With PBEsol, we obtain for Au4Ag5 (I4/mmm) a frequency of the lowest Γ-point optical mode (negative values denote imaginary frequencies) of 76.15 cm-1.

With PET-OMAD-S (machine-learned potential), we obtain for Sc8AgGa2 (C2/m) a frequency of the lowest Γ-point optical mode (negative values denote imaginary frequencies) of 28.20 cm-1.

Calculations on YCo₄Sn₂Ge₄ (I-42m, no. 121) with PET-OMat-S (machine-learned potential) yield a frequency of the lowest Γ-point optical mode (negative values denote imaginary frequencies) of 48.42 cm-1.

Calculations on Sr2Ag2ZrS5 (C2/m) with PET-MAD-S 1.6 (machine-learned potential) yield a frequency of the lowest Γ-point optical mode (negative values denote imaginary frequencies) of 13.41 cm-1.

Calculations on BaPdGeSi₂ (I4mm, no. 107) with PBEsol yield a frequency of the lowest Γ-point optical mode (negative values denote imaginary frequencies) of 111.8 cm-1.

Calculations on ordered InSe₀.₇₅S₀.₂₅ (P2/m, no. 10) with rVV10 yield a frequency of the lowest Γ-point optical mode (negative values denote imaginary frequencies) of 16.63 cm-1.

With PBEsol, we obtain for AgCuAl₂Se₄ (I-42m, no. 121) a frequency of the lowest Γ-point optical mode (negative values denote imaginary frequencies) of 51.14 cm-1.

With PET-MAD-S 1.6 (machine-learned potential), we obtain for SrAuGa₂Sn (Imm2, no. 44) a frequency of the lowest Γ-point optical mode (negative values denote imaginary frequencies) of 27.99 cm-1.

With PET-OMat-S (machine-learned potential), we obtain for PtAuAg₂ (R-3m, no. 166) a frequency of the lowest Γ-point optical mode (negative values denote imaginary frequencies) of 36.99 cm-1.

Calculations on ScMnGe (P4/nmm, no. 129) with r2SCAN (remark: doubtful) yield a frequency of the lowest Γ-point optical mode (negative values denote imaginary frequencies) of 121.6 cm-1.

With MACE-MPA-0 (machine-learned potential), we obtain for ZnBi₂O₆ (P-31m, no. 162) a frequency of the lowest Γ-point optical mode (negative values denote imaginary frequencies) of 44.93 cm-1.

With PBEsol, we obtain for ordered Ga₀.₂Al₀.₈N (Immm, no. 71) a frequency of the lowest Γ-point optical mode (negative values denote imaginary frequencies) of 168.5 cm-1.

With PBEsol, we obtain for WFePt2 (P4/mmm) a frequency of the lowest Γ-point optical mode (negative values denote imaginary frequencies) of 93.39 cm-1.

Calculations on AuBiAs (P2₁3, no. 198) with PET-MAD-S 1.6 (machine-learned potential) yield a frequency of the lowest Γ-point optical mode (negative values denote imaginary frequencies) of 39.39 cm-1.

Calculations on Ca₂Zn₂SiGe (P-6m2, no. 187) with PBEsol yield a frequency of the lowest Γ-point optical mode (negative values denote imaginary frequencies) of 57.90 cm-1.

Calculations on Ga₂AlB₂P₅ (Cm, no. 8) with PET-OMAD-S+D3(BJ) (machine-learned potential) yield a frequency of the lowest Γ-point optical mode (negative values denote imaginary frequencies) of 88.95 cm-1.

With PBEsol, we obtain for LaRhGa (P6₃/mmc, no. 194) a frequency of the lowest Γ-point optical mode (negative values denote imaginary frequencies) of 42.98 cm-1.

With rev-vdW-DF2, we obtain for VTeI (P2₁/m, no. 11) a frequency of the lowest Γ-point optical mode (negative values denote imaginary frequencies) of 82.81 cm-1.

Calculations on Sr₂SiF₈ (C2/m, no. 12) with PET-MAD-S 1.6 (machine-learned potential) yield a frequency of the lowest Γ-point optical mode (negative values denote imaginary frequencies) of 86.13 cm-1.

Calculations on CoNiCuAl3 (P4mm) with MACE-MPA-0 (machine-learned potential) yield a frequency of the lowest Γ-point optical mode (negative values denote imaginary frequencies) of 118.6 cm-1.

With MACE-MPA-0 (machine-learned potential), we obtain for Pd7Au3 (C2/m) a frequency of the lowest Γ-point optical mode (negative values denote imaginary frequencies) of 61.90 cm-1.

Calculations on PtAu5Ag4 (P4/mmm) with EAM (force field) yield a frequency of the lowest Γ-point optical mode (negative values denote imaginary frequencies) of 26.15 cm-1.

With PBEsol, we obtain for FrK₂H₃ (P-3m1, no. 164) a frequency of the lowest Γ-point optical mode (negative values denote imaginary frequencies) of 44.22 cm-1, a mean electronic dielectric constant ε∞ of 3.250, a zero-frequency electronic refractive index (directional average) of 1.803 and an optical birefringence (extraordinary minus ordinary) of 0.000.

Calculations on In3Ga2AsSb4 (Cm) with PBEsol yield a frequency of the lowest Γ-point optical mode (negative values denote imaginary frequencies) of 37.25 cm-1.

Calculations on VWAl (P3m1) with PBEsol yield a frequency of the lowest Γ-point optical mode (negative values denote imaginary frequencies) of 177.2 cm-1.

With PBEsol, we obtain for ZrCoC (P-62m, no. 189) a frequency of the lowest Γ-point optical mode (negative values denote imaginary frequencies) of 147.3 cm-1.

With PET-OMAD-S+D3(BJ) (machine-learned potential), we obtain for HfPtS₃Se (Pm, no. 6) (remark: doubtful: it relaxed to a cell whose proportions differ from the given one's by over 8%) a frequency of the lowest Γ-point optical mode (negative values denote imaginary frequencies) of 71.58 cm-1.

With MACE-MPA-0 (machine-learned potential), we obtain for Mg4Ag3Sn (R-3m) a frequency of the lowest Γ-point optical mode (negative values denote imaginary frequencies) of 51.96 cm-1.

Calculations on Sr₅MgIn₄ (P4/mmm, no. 123) with PET-OMat-S (machine-learned potential) (remark: doubtful: it relaxed to a cell whose proportions differ from the given one's by over 8%) yield a frequency of the lowest Γ-point optical mode (negative values denote imaginary frequencies) of 34.40 cm-1.

Calculations on InAl₄N₂P₃ (R3m, no. 160) with PBEsol yield a frequency of the lowest Γ-point optical mode (negative values denote imaginary frequencies) of 56.68 cm-1.

Calculations on BaTeSe2 (C2/c) with PBEsol yield a frequency of the lowest Γ-point optical mode (negative values denote imaginary frequencies) of 49.00 cm-1.

With PET-OMat-S (machine-learned potential), we obtain for Sc₃Ir₂Sn (P4/mmm, no. 123) a frequency of the lowest Γ-point optical mode (negative values denote imaginary frequencies) of 56.33 cm-1.